DFT results

| Compound | Space group | Method | Result |
|---|---|---|---|
| LaFeWO₆ | Pc | r2SCAN+U | size of the spin moment per iron atom with spin-orbit interaction included 4.00 Bohr magnetons |
| Cs₂NaPuAt₆ | Fm3̄m | r2SCAN+rVV10 | size of the spin moment per plutonium atom with spin-orbit interaction included 4.84 Bohr magnetons; total spin moment (SOC included) 4.92 μB per formula unit |